DFT results

Compound	Symmetry	Case	lab value	Functional	Theoretical band gap [eV]
CuAu-ordered Ga0.5Al0.5As	P-4m2	-	-	HSE	1.84
orthorhombic VTl3O4	Imm2	-	-	r²SCAN+rVV10	2.59
orthorhombic GaYH	Cmcm	-	-	r²SCAN	0.00
trigonal Nb3SnBaKO9	P3m1	-	-	r²SCAN	0.00
tetragonal NiFeTi2As2	I-42d	-	-	HSE	1.28
HfTiSnO6	Pna21	-	-	G0W0 with spin-orbit coupling	5.06
orthorhombic IrSbS3	Pnma	-	-	HSE06+D3	1.04
monoclinic OF7P	C2/m	-	-	HSE	6.11
cubic La2O3	Ia-3	start: r²SCAN	La2O3 (C-form, Ia-3): optical gap = 5.6 eV (film, onset of strong absorption, UV absorption edge)	GW (G0W0 from r²SCAN)	5.48
monoclinic ordered K3Ta1.5Nb1.5O12B2	Pm	-	-	HSE	3.77
tetragonal ordered Zr0.25Ti0.75O2	I-42d	-	-	HSE06+D3	3.87
orthorhombic Al2Si7C7N2	Pmn2_1	-	-	HSE	2.25
Te7S2	P-3m1	-	-	HSE	0.00
BePd2S3	C2/m	-	-	HSE	1.58
monoclinic ordered CdSb0.75As0.25	P2_1	-	-	HSE	0.42
tetragonal Ti2HfO6	P4_2/mnm	-	-	HSE	3.77